{"formula": "BaSiO3", "sg": "R-3m", "xc": "HSE06 hybrid DFT", "bulk modulus [GPa]": 147}
{"formula": "Sc4GaC2Bi", "sg": "P-6m2", "xc": "HSE06 hybrid DFT", "bulk modulus [GPa]": 98}